compound; symmetry; case; theory; remark; result; experiment
In2AlGaB2P6; No. 1; -; DFT-PBEsol; -; mean electron effective mass 0.34 electron masses; -
Hf2Zr4BC3; No. 5; -; HSE12s; -; "density of states within about 0.4 eV of the Fermi level 0.347 states/eV per atom; energy of mixing from HfZr2C2 and HfZr2B2 in the Immm structure -5.240 meV/atom"; -
BeSiSb2; No. 122; -; DFT (LDA); -; lowest optical phonon at the zone centre (negative if imaginary) 77.50 cm⁻¹; -
AlInV2O8; No. 12; -; DFT-HSE06; -; theoretical band gap 4.68 eV; -
Nb4Cu3; No. 191; -; DFT (LDA); -; density of states within about 0.2 eV of the Fermi level 0.929 states/eV per atom; -
RuAl7; No. 2; -; DFT-r2SCAN; -; volume 15.0 Å³ per atom; -
TaZnAl2; I-4m2; -; DFT-PBEsol; -; formation energy -0.19 eV per atom; -
Ti2W3; No. 166; -; DFT-HSE06; -; volume 15.9 Å³ per atom; -
Cu3TaS2Te2; No. 35; uniaxial strain ∥ [010]: -1.5%; DFT-PBEsol; without LO-TO splitting; highest zone-center phonon frequency 403 cm⁻¹; -
Li5TlO4; No. 10; -; SevenNet-l3i5 (machine-learned potential); -; "shear modulus (Hill average) 40.91 GPa; Young's modulus (Hill average) 103.5 GPa; Poisson's ratio (Hill average) 0.265; longitudinal speed of sound in a polycrystal 5.058 km/s; transverse speed of sound in a polycrystal 2.859 km/s; elastic Debye temperature 438.6 K"; -
Ga2Se3; I41md; -; evGW0@r2SCAN; -; theoretical band gap 3.34 eV; Ga2Se3 (phase not stated): band gap = 1.9 eV
Na3Tl2Br5; No. 12; -; DFT-PBEsol; -; formation energy -1.33 eV per atom; -
SrN6; No. 70; under 2.5 GPa; optB88-vdW; -; theoretical band gap 3.79 eV; -
Hf3CB2; No. 139; -; DFT (LDA); -; density of states within about 0.2 eV of the Fermi level 0.417 states/eV per atom; -
Tl3GaO4Cl4; No. 42; -; HSE06+D3(BJ); -; formation energy -0.95 eV per atom; -
CaOCl; No. 12; -; DFT-PBEsol; -; "lowest optical phonon at the zone centre (negative if imaginary) 81.60 cm⁻¹; mean electronic relative permittivity 2.993; mean lattice thermal conductivity at 300 K 3.618 W/(m K); mean lattice thermal conductivity at 300 K with a single isotope of each element 3.644 W/(m K); long-wavelength refractive index (mean over directions) 1.730"; -
KRbAg2O4; No. 38; -; MACE-MPA-0 (machine-learned potential); -; formation energy -0.81 eV per atom; -
GaAl2N3; No. 186; under 4 GPa; DFT-r2SCAN; -; volume 10.5 Å³ per atom; -
SrMg5; No. 216; -; DFT-PBEsol; -; formation energy -0.02 eV per atom; -
TaSi2C3; No. 156; -; MACE-MPA-0 (machine-learned potential); -; "elastic constant C44 69.11 GPa; Poisson's ratio (Hill average) 0.297; longitudinal speed of sound in a polycrystal 6.968 km/s; transverse speed of sound in a polycrystal 3.744 km/s; elastic Debye temperature 546.3 K"; -
ScAgSeTe; No. 166; -; PET-OMat-S (machine-learned potential); -; bulk modulus 55 GPa; -
AgHg2GaS4; No. 121; under biaxial strain of +2% in the (001) plane, other dimensions fixed; DFT-HSE06; without LO-TO splitting; highest zone-center phonon frequency 320 cm⁻¹; -
Li2BaSe2; No. 139; -; SCAN+rVV10; doubtful; mean electron effective mass 0.49 electron masses; -
V2Fe; P-3m1; -; MACE-MPA-0 (machine-learned potential); -; "elastic constant C44 77.60 GPa; Poisson's ratio (Hill average) 0.341; longitudinal speed of sound in a polycrystal 6.734 km/s; transverse speed of sound in a polycrystal 3.311 km/s; elastic Debye temperature 478.7 K"; -
IrCu; R-3m; -; PET-OMAD-S (machine-learned potential); -; volume 12.9 Å³ per atom; -
smithsonite (ZnCO3); -; -; DFT-HSE06; -; theoretical band gap 5.83 eV; -
F; No. 69; under 1 GPa; PBEsol+D3; -; theoretical smallest direct gap 2.261 eV; -
PdInSb; No. 129; -; DFT-PBEsol; -; volume 22.3 Å³ per atom; -
Pd3Ge2; No. 164; -; optB88-vdW; -; formation energy -0.30 eV per atom; -
MoS3; No. 74; +1% (001) biaxial strain; r2SCAN-L; -; density of states within about 0.2 eV of the Fermi level 0.685 states/eV per atom; -
CsBaCO3F; No. 187; -; HSEsol; -; theoretical smallest direct gap 5.810 eV; -
Li2PbF6; P-31m; -; DFT-PBEsol; without LO-TO splitting; highest zone-center phonon frequency 494 cm⁻¹; -